{"formula": "SnTi3O8", "sg": "P2", "xc": "r²SCAN", "bulk modulus [GPa]": 183}
{"formula": "zinc-blende boron arsenide", "lab value": "bulk modulus = 148 GPa (cubic)", "xc": "r²SCAN", "bulk modulus [GPa]": 141}
{"formula": "Heusler InTiNi2", "xc": "r²SCAN", "bulk modulus [GPa]": 164}
{"formula": "caesium sulfide", "sg": "Pnma", "lab value": "bulk modulus = 6.7 GPa", "xc": "r2SCAN+U+rVV10", "bulk modulus [GPa]": 17}
{"formula": "YLi5S4", "sg": "Immm", "xc": "r2SCAN+rVV10", "bulk modulus [GPa]": 44}
{"formula": "thorium monoxide", "sg": "Fm-3m", "xc": "r²SCAN", "bulk modulus [GPa]": 173}
{"formula": "Cu2Zn3Sb4O16", "sg": "P1", "xc": "r2SCAN+U", "bulk modulus [GPa]": 66}
{"formula": "ZnPdSc", "sg": "Pnma", "xc": "r²SCAN", "bulk modulus [GPa]": 106}
{"formula": "Ca2VO3", "sg": "Immm", "xc": "r2SCAN+U", "bulk modulus [GPa]": 134}
{"formula": "RePd3", "sg": "C2/m", "xc": "r2SCAN+rVV10", "bulk modulus [GPa]": 231}
{"formula": "GaSiTe", "sg": "R-3m", "xc": "r2SCAN+rVV10", "bulk modulus [GPa]": 35}
{"formula": "Fe2P-type Pt2Ge", "sg": "P-62m", "xc": "r²SCAN", "bulk modulus [GPa]": 186}